| Formula | Symmetry | Case | Functional | Work function [eV] | measured |
|---|---|---|---|---|---|
| B4Mn2Ta | Immm | (112) surface plane | DFT-r2SCAN | 4.65 | - |
| Al4CoFe3 | Cmmm | (310) surface plane | DFT-r2SCAN | 4.46 | - |
| SSm | Fm-3m | (100) surface plane | DFT-PBEsol | 2.49 | - |
| As2CoTa | P63/mmc | (10-13) surface plane, spin-unpolarized | DFT-r2SCAN | 4.67 | - |
| MoCo | P21/m | (11-2) surface | DFT-PBEsol | 4.74 | - |
| epsilon-Fe2N | - | (0001) surface plane | DFT-r2SCAN | 5.19 | - |
| MnNb2 | I4/mmm | (102) surface plane, spin-unpolarized | DFT-r2SCAN | 3.83 | - |
| C2Cr2Nb | R-3m | (01-18) surface plane | DFT-r2SCAN | 3.93 | - |
| PtSiZn | F-43m | (110) surface plane | DFT-r2SCAN | 4.73 | - |
| orthorhombic BMn2 | - | (012) surface plane | DFT-r2SCAN | 4.44 | - |
| CoV | Pm-3m | (111) surface plane | r2SCAN+rVV10 | 3.70 | - |
| CuGeMn4 | P4/mmm | (103) surface plane | DFT-r2SCAN | 4.33 | - |
| GeSn | Pnnm | (120) surface plane | DFT-r2SCAN | 4.56 | - |
| BaMnSb2 | I4/mmm | (001) surface plane | DFT-r2SCAN | 4.65 | - |
| InSnV6 | Pm-3 | (211) surface plane | DFT-PBEsol | 4.24 | - |
| Nb2Se3 | P21/m | (10-1) surface plane | DFT-r2SCAN | 4.80 | - |
| Fe3Mn2 | Cmme | (021) surface plane | DFT-r2SCAN | 3.83 | - |
| cubic perovskite CoO3Sr | - | (110) surface plane | DFT-r2SCAN | 5.75 | - |
| Mn2Cu | Immm | (013) surface | DFT-r2SCAN | 4.54 | - |
| Pt3AlO2 | R-3m | (01-12) surface | DFT-r2SCAN | 5.34 | - |
| N7Zr6 | Cmcm | (130) surface plane | DFT-r2SCAN | 2.27 | - |
| LiCoMn2S4 | I-42m | (110) surface | DFT-r2SCAN | 5.64 | - |
| AuCu2Sn | Pmmn | (001) surface plane | DFT-r2SCAN | 4.48 | - |
| Fe7Ge | C2/m | (22-1) surface plane | r2SCAN+rVV10 | 4.79 | - |
| tetragonal B2Mo2Ni | - | (201) surface plane, spin-unpolarized | DFT-r2SCAN | 4.85 | - |
| AlFe2Mo | Fm-3m | (311) surface plane | DFT-r2SCAN | 4.06 | - |
| Mn4Si2B | I4/mmm | (101) surface | DFT-r2SCAN | 4.16 | - |
| Cr2Mn | P-3m1 | (10-10) surface plane | r2SCAN+rVV10 | 3.91 | - |
| marcasite-type CoTe2 | - | (120) surface plane | r2SCAN+D4 | 4.86 | - |
| CoSi | P21/c | (10-1) surface, no spin | DFT-r2SCAN | 4.85 | CoSi (P213): work function 4.87 eV (polycrystal) |
| As2SbSr | C2/m | (111) surface plane | r2SCAN+rVV10 | 4.59 | - |
| O6Os2Ru | Pbcn | (110) surface plane | DFT-r2SCAN | 4.67 | - |